At the HSE06 level, polar orthorhombic (Pca21) HfO2 with Y on 3.12% of the cation sites, Gd on 3.12% of the cation sites and compensating vacancies on 1.56% of the O sites (stress-free, one quasi-random Hf30YGdO63 cell, single domain, axis 1 the long one and 3 along the polarization as counted from fluorite) (remark: not checked against measurements) shows a C11 of 357 GPa, a C22 of 400 GPa, a C33 of 397 GPa, a C23 of 128 GPa, a C13 of 105 GPa and a C12 of 138 GPa.
At the r²SCAN+rVV10 level, initially bare W(110), after adsorbing 4.7 H per nm² (0.85 nm² cell) (remark: from a provisional projection) shows an average H–W ICOHP of added H bonded to 3 W of -1.67 eV and a mean H-W bond order (ICOBI) for added H bonded to 3 W of 0.22.
According to B2GP-PLYP-D3(BJ)//ωB97X-D3(BJ), the gas-phase dissociative electron attachment e⁻ + InMe2(OCH2CF3) → InMe(OCH2CF3)⁻ + CH3 (remark: not checked against measurements) has a reaction threshold energy from thermochemistry at 0 K of 0.54 eV.
At the harmonic transition-state theory on rev-vdW-DF2 level, the reaction CH3CHCH* → CH3CCH* + H* on Rh(111) (remark: this method missed its lab check on barriers) shows a base-10 logarithm of the forward reaction rate constant in s⁻¹ at 200 °C of 11.3, a base-10 logarithm of the forward reaction rate constant in s⁻¹ at 300 °C of 11.6, a base-10 logarithm of the forward reaction rate constant in s⁻¹ at 400 °C of 11.8 and a log10 of the reverse rate constant in s⁻¹ at 300 °C, per site at unit coverages of 6.7.
At the rev-vdW-DF2 level, MoCpN adsorbed on Mo/N-terminated β-Mo2N(001) shows a shortest Mo-Mo bond length at the adsorbate/surface interface of 2.75 angstrom, a shortest C–Mo bond length between adsorbate and surface of 2.47 angstrom, a shortest N–Mo bond length between adsorbate and surface of 1.95 angstrom, a longest intra-adsorbate Mo-C bond length of 2.42 angstrom, a max. C-C bond length (adsorbate) of 1.45 angstrom and an intramolecular Mo–N bond length of the adsorbed species of 1.80 angstrom.
At the LAK ΔSCF on r²SCAN geometries level, an In atom (neighbours O at 2.13, 2.16, 2.20, 2.26 and 2.57 Å; H at 1.79 Å; nearest metal Ga at 3.01 Å; 1.79 Å from the defect) at interstitial H (charge -1; as H on metal; nearest metals In at 1.8 Å, Ga at 1.8 Å, In at 3.1 Å, Ga at 3.1 Å and In at 3.4 Å) in amorphous InGaZnO_x (In/Ga/Zn molar ratio 3/1/1) (remark: not checked against measurements; a learned potential made the glass; usually not the lowest form at this charge; without the cell's charged background, about 0.2 eV higher per unit of positive charge) shows an In 3d XPS binding energy shift vs. the mean over In atoms in the defect-free film of -0.26 eV.
According to r²SCAN+rVV10//rev-vdW-DF2, *NH₃ + *F → *NH₂ + *HF on the mixed Al/Ni-terminated NiAl(110) surface (remark: the same calculation in rev-vdW-DF2 missed its lab check) has an activation energy Ea (reference: reactants adsorbed separately) of 1.35 eV.
At the HSE06 on r²SCAN geometries level, an O atom (bonded to 2 In and 1 Ga; 3.84 Å from the defect) at interstitial H (charge -1; as a hydroxyl; nearest metals Zn at 2.7 Å, Ga at 2.7 Å, Zn at 2.7 Å, In at 2.8 Å and In at 3.0 Å) in amorphous InGaZnO_x (In/Ga/Zn molar ratio 4/2/3) (remark: such values missed their lab check; a learned potential made the glass; metals trap two of the electrons, and in HSE06 such forms are almost never as stable as charge +1; includes a lasting rearrangement of the glass) shows a ¹⁷O C_Q of 3.77 MHz.